Calculated properties

Compound & Space group & System & Theory & Result \\
\hline
ScPtCuTl & F-43m, #216 & - & r2SCAN+SOC & N(E) within ~0.2 eV of E_F 0.455 states/eV per atom; mean Fermi velocity ⟨v_F⟩ 5.699 10⁵ m/s \\
CaSrV2O6 & I-42m, #121 & pressurized to 4 GPa & r2SCAN & N(E) within ~0.2 eV of E_F 0.329 states/eV per atom \\